r2SCAN+rVV10 with HSE06 band edges predicts that a silicon monovacancy (VSi) in o-SiP (site 4a at 0 0.2 0.44) (remark: further charges may be stable) has an E_ZPL (hole capture, initial charge -1) of 1.29 eV, a d_FC (hole capture, initial charge state -1) of 0.21 eV, an average phonon energy ⟨ħω⟩ for hole trapping at a defect of charge -1 of 37 meV, a lower bound on the Huang–Rhys factor S for hole capture in charge state -1 of 5.7, a classical barrier for nonradiative hole capture in charge state -1 of 1.34 eV and a PL peak position for radiative hole capture by the -1 charge state of 1.07 eV.
r2SCAN+rVV10 with HSE06 band edges gives a tin-on-oxygen antisite (SnO) in antiperovskite Sr3SnO (remark: further charges may be stable) a number of unpaired electrons per defect of charge -1 of 1.
r2SCAN predicts that the (112) surface of Ta5Ge3 (I4/mcm) (ending in Ta2Ge4 over Ge) has a WF of 4.49 eV.
r2SCAN with HSE06 band edges predicts that an aluminum atom occupying a silicon lattice site (AlSi) in MgSiP2 (Pna21, no. 33) (in the growth that favours it most) (remark: further charges may be stable) has a defect formation energy at mid-gap of 0.43 eV.
r2SCAN predicts that the (110) surface of Mg3P2 (Ia-3) (ending in Mg2P over Mg2P2 and, on the other side, ending in Mg3P over 2 P) has an average surface formation energy of 0.85 J m⁻², an occupied surface-state energy relative to the VBM of 0.23 eV and a mean surface stress (f_xx + f_yy)/2 (tension positive) of 0.0 N/m.
r2SCAN+rVV10 gives the (010) surface of C10H12Br10S8 (P-1) (ending in 2 H over S, from the bulk band edges) an IP of 5.68 eV.
r2SCAN predicts that the (110) surface of CaAg (Cmcm) (ending in Ag over Ca) has a surface energy γ of 0.84 J m⁻².
r2SCAN+rVV10 with HSE06 band edges gives a selenium interstitial (Se_{i}) in magnesium mercury selenide (MgHgSe2) (P3m1, no. 156) a (+1/+2) charge transition level above the VBM of 0.35 eV, a (+1/+2) charge transition level below the CBM of 0.80 eV, a (0/+1) charge transition level above the VBM of 0.41 eV and a donor ionization energy (0/+1) of 0.73 eV.